Computed values

Ti2RuRh [P4/mmm, no. 123] by r²SCAN -> elastic constant (C11) 299 GPa, elastic constant (C12) 191 GPa, elastic constant (C13) 162 GPa, elastic constant (C33) 335 GPa, elastic constant (C44) 78.0 GPa, elastic constant (C66) 77.7 GPa
Sr2CaPd2Pt7 [R-3m, no. 166] by r²SCAN -> absorption of a small sphere in water (400 to 700 nm) 19 μm²/μm³, absorption of a small sphere in water (700 to 1350 nm) 4.2 μm²/μm³
MgTeO4 [Cmmm, no. 65] by r²SCAN -> nearest neighbours (Te–O) 1.85 Å, nearest neighbours (Mg–O) 2.02 Å
C6H8FeN8O2S2 [C2/c, no. 15] by r2SCAN+rVV10 -> bulk modulus 23 GPa